Calculated properties

[r2SCAN] LaIn3 (Pm-3m): ρ = 7.41 g cm⁻³, cohesive energy per atom = 3.37 eV/atom, density of states at the Fermi level = 0.58 per eV per atom
[PBE] (0 0 1) Hg5In2Te8 surface (P-4m2, no. 115): surface formation energy = 0.01 J m⁻²
[r2SCAN] ReAlSi (I4mm): formation energy per atom = -0.51 eV/atom
[PBE] ThB2 (thorium diboride) (P6/mmm, no. 191): ρ = 10.38 g cm⁻³, cohesive energy per atom = 6.72 eV/atom, density of states at the Fermi level = 0.28 per eV per atom
[r2SCAN] CaNiAl4Si2 (P-3m1), (10-10) surface, no spin: vacuum work function = 4.26 eV
[r²SCAN] GaAs, doped with 10^19.3 cm⁻³ Be, grown at 1000 °C with anion share 0.5 and 10^−1 bar of hydrogen, annealed at 475 °C: log10 of the free hole concentration p in cm⁻³ = 19.30, log10 of the number of compensating elementary charges per cm³ = 14, base-10 logarithm of the equilibrium solubility in cm⁻³ = 20.77, chemical potential excess over saturation = -0.866 eV
[r2SCAN] (0 0 1) HfMoGe surface (Pnma, no. 62): vacuum work function = 4.35 eV
[r²SCAN+rVV10] HfBr2F2 (P4/mmm): net spin moment = 0.00 μB per atom
[r2SCAN] anhydrite II (anhydrous calcium sulfate): hydrogenic donor binding energy = 248.29 meV, orbit radius of a donor electron in the hydrogenic model = 4.8 Å, static dielectric constant for point-charge screening = 6.6
[r2SCAN] CsNa4LaO4 (P-3m1): formation energy per atom = -1.79 eV/atom
[r2SCAN] Li2ZnGeS4 (Pc): ρ = 2.90 g cm⁻³, energy relative to competing phases = -24 meV per atom, cohesive energy per atom = 3.58 eV/atom; vs expt.: Li2ZnGeS4 (α, orthorhombic): density = 2.922 g/cm³ (X-ray density)
[r2SCAN] Ti5Sn3 (P63/mcm): net spin moment = 0.00 μB per atom
[PBEsol] Si(110) substrate coated successively with 3-plane AlP, As and Pt: decimal logarithm of the density of states at the middle of the band gap = 13.34 per eV and cm², interface separation work (W_sep) = 0.990 J m⁻²
[r2SCAN] ScIrIn (Pnma): formation energy per atom = -0.73 eV/atom
[r2SCAN] TiCuSn (P63mc, no. 186): mean atomic volume = 16.8 A^3/atom
[r2SCAN] (1 0 0) K7NaSc8Cl16F16 surface (Fmm2, no. 42): surface formation energy = 0.40 J m⁻²
[PBEsol] Si: silicon with 1 As added and 3 Si removed, in charge state −1, structure aa5968: E_rel (start = 0) = -0.80 eV
[r2SCAN] NaMg2Hf2C (P-3m1, no. 164): ρ = 5.79 g cm⁻³, energy relative to competing phases = 54 meV per atom, cohesive energy per atom = 4.47 eV/atom, density of states at the Fermi level = 0.53 per eV per atom
[r²SCAN+rVV10] Zn2HfS4 (P-3m1, no. 164): mean atomic volume = 21.3 A^3/atom
[r²SCAN+rVV10] CsPdTe (P21/c, no. 14): net spin moment = 0.00 μB per atom
[r2SCAN] LuPd3 (Pm-3m, no. 221): formation energy per atom = -0.92 eV/atom
[optB86b-vdW] LiGaP2S6 (P312, no. 149): ρ = 2.75 g cm⁻³, energy relative to competing phases = 2 meV per atom
[r2SCAN] Mg8Os3SiH18 (Pm-3m, no. 221): mean atomic volume = 9.5 A^3/atom
[PBE] (1 0 3) LaAl3Ge surface (P4/mmm, no. 123): vacuum work function = 3.81 eV